Calculated properties

crystal	space group	method	result
tetragonal La3YbCu2O8	No. 99	r²SCAN+U	avg. Bader vol. (La) 17.6 Å³; avg. Bader vol. (Yb) 12.4 Å³; avg. Bader vol. (Cu) 12.0 Å³; avg. Bader vol. (O) 12.8 Å³
FrBi(CO3)2	C2/c	r²SCAN	avg. Bader vol. (Fr) 38.6 Å³; avg. Bader vol. (Bi) 19.0 Å³; avg. Bader vol. (C) 3.3 Å³; avg. Bader vol. (O) 16.2 Å³
InP4N7	Pmn21	r²SCAN	avg. Bader vol. (In) 24.6 Å³; avg. Bader vol. (P) 3.4 Å³; avg. Bader vol. (N) 14.9 Å³
orthorhombic C6H5AgN2S	No. 19	r²SCAN+rVV10	avg. Bader vol. (Ag) 22.6 Å³; avg. Bader vol. (C) 11.0 Å³; avg. Bader vol. (N) 17.8 Å³; avg. Bader vol. (H) 6.6 Å³; avg. Bader vol. (S) 25.6 Å³
monoclinic Y2Zr3Ni4	No. 14	r²SCAN	avg. Bader vol. (Y) 16.5 Å³; avg. Bader vol. (Zr) 16.4 Å³; avg. Bader vol. (Ni) 22.2 Å³
tetragonal SrZrPd6	No. 123	r²SCAN	avg. Bader vol. (Sr) 15.1 Å³; avg. Bader vol. (Zr) 12.5 Å³; avg. Bader vol. (Pd) 18.4 Å³
Ba2Cu2RhF12	P-1	r²SCAN+U	avg. Bader vol. (Ba) 23.5 Å³; avg. Bader vol. (Cu) 8.6 Å³; avg. Bader vol. (Rh) 10.4 Å³; avg. Bader vol. (F) 13.0 Å³
monoclinic Y5SiSe5	No. 12	r²SCAN+rVV10	avg. Bader vol. (Y) 15.6 Å³; avg. Bader vol. (Si) 34.1 Å³; avg. Bader vol. (Se) 34.7 Å³
monoclinic RbSrHgBr5	No. 15	r²SCAN+rVV10	avg. Bader vol. (Rb) 30.2 Å³; avg. Bader vol. (Sr) 19.6 Å³; avg. Bader vol. (Hg) 26.8 Å³; avg. Bader vol. (Br) 43.7 Å³
tetragonal Ba2CaAu4Ge3	No. 115	r²SCAN	avg. Bader vol. (Ba) 26.3 Å³; avg. Bader vol. (Ca) 14.2 Å³; avg. Bader vol. (Au) 27.6 Å³; avg. Bader vol. (Ge) 21.9 Å³
SrRh2InSn	P4/nmm	r²SCAN	avg. Bader vol. (Sr) 18.9 Å³; avg. Bader vol. (Rh) 24.1 Å³; avg. Bader vol. (In) 21.3 Å³; avg. Bader vol. (Sn) 22.3 Å³
rhombohedral NaMg3Al6Si6O18(BO3)3(OH)4	No. 160	r²SCAN	avg. Bader vol. (O) 14.7 Å³